Calculations on KNi4(PO4)3 (space group Pnnm) with r2SCAN+U yield a mean atoms-in-molecules (AIM) charge on K of 0.89 e, a mean atoms-in-molecules (AIM) charge on Ni of 1.41 e, a mean atoms-in-molecules (AIM) charge on P of 3.86 e and a mean atoms-in-molecules (AIM) charge on O of -1.51 e.
Calculations on Na4Pd3IrO8 (space group C2/m) with DFT-r2SCAN yield a mean atoms-in-molecules (AIM) charge on Na of 0.87 e, a mean atoms-in-molecules (AIM) charge on Pd of 1.01 e, a mean atoms-in-molecules (AIM) charge on Ir of 1.78 e and a mean atoms-in-molecules (AIM) charge on O of -1.04 e.